With r2SCAN+U, we obtain for FeOF [Pnma] a theoretical band gap of 2.51 eV. With DD-r2SCANH with spin-orbit coupling, we obtain for monoclinic YZrO₃ [C2] a theoretical band gap of 1.48 eV. With HSEsol, we obtain for Li2YScC2 [R3m] a theoretical band gap of 1.51 eV. Calculations on cubic Hf₂GeN₄ [Fd3̄m] with HSE06 yield a theoretical band gap of 0.00 eV.